DFT results

At the hybrid DFT (HSE06) level, a substitutional Au impurity at the Ti site (Au_Ti) in Cu3Au-type Pt3Ti (1 of 8 replaced) (remark: doubtful) shows a ΔE_sub of 3.03 eV. At the WC level, Cd substituting for Zn (site 1 of 2) in MgTiRh4Zn2 (space group P4/mmm) (1 in 8) (remark: doubtful: it includes the strain energy of another functional's geometry) shows a ΔE_sub of 1.11 eV.